Simulation summary

AsF₆K in R3̄, uniaxial strain ε = +1.5% along [0001] by HSE06+BSE → binding energy E_bind of the lowest momentum-direct exciton 3.636 eV, optical gap (lowest bright exciton) 5.725 eV, index of refraction at 589 nm (excitons included) 1.474